First-principles data

Compound; Case; Functional; Remark; Lower limit of log10 of the uptake rate on oxidised Ru over that on SiO2 (550 °C); Upper limit of log10 of the uptake rate on oxidised Ru over that on SiO2 (550 °C)
disordered RuO2 layer on Ru(0001), with 3.8 OH per nm² (a model of ruthenium's native oxide) versus amorphous SiO2 with 4.1 OH per nm²; initial uptake of MoCl5 with no inhibitor, precursor at 10 Pa; transition-state theory on r2SCAN+rVV10 (no better than guessing on published processes); "this method missed its lab check on sticking probabilities; first steps on ideal surfaces, not a film's selectivity; one patch of a glass that a learned potential made; the limits are for a further step that takes 1 s or no time; the slab has a lower form; this approach missed its lab check on selectivity; uptake on SiO2 may be too low; uptake on oxidised Ru may be too high"; 0.1; 2.2